## SrWO4 (space group I-42m)
HSE06 results
calculated E_gap: 6.25 eV

## AuCl3Rb (space group I4/mmm, #139)
HSE06 results
calculated E_gap: 0.70 eV

## Li4Fe3TiO8 (space group C2/m)
r2SCAN+U results
calculated E_gap: 0.46 eV

## N4NbSi2 (space group P63/mmc, #194)
r2SCAN results
calculated E_gap: 0.00 eV

## diboron trioxide (space group P1, #1)
r2SCAN0 results
calculated E_gap: 11.95 eV
experiment: B2O3 (phase not stated): band gap 9.0 eV

## Se4SrY2 (space group P2/m, #10)
an optimally tuned hybrid with spin-orbit coupling results
calculated E_gap: 2.56 eV

## B2LiO4Rb (space group P21, #4)
DD-r2SCANH with spin-orbit coupling results
calculated E_gap: 8.26 eV

## HgLu2Se4 (space group P2/m, #10)
HSE06 results
calculated E_gap: 1.36 eV

## LuOCl (space group R-3m), start: r²SCAN
GW (G0W0 from r2SCAN) results
calculated E_gap: 6.97 eV

## Ge2Te3 (space group P1, #1)
HSE06 results
calculated E_gap: 1.74 eV

## CaH4Rb2 (space group I4/mmm, #139)
HSE06 results
calculated E_gap: 4.43 eV

## Mn2O7Sr4 (space group C2/m, #12)
r2SCAN+U results
calculated E_gap: 2.06 eV